At the DFT (r2SCAN) level, carbon substituted for silicon at the (011) twin boundary in C54-structured TiSi2 (one solute atom per 1.13 nm², substituted for Si lying 1.1 Å from the boundary plane, a and c taken as the shortest and longest axes) (remark: not checked against measurements) shows a solute binding energy relative to a substitutional site in bulk TiSi2, negative if bound of -0.54 eV.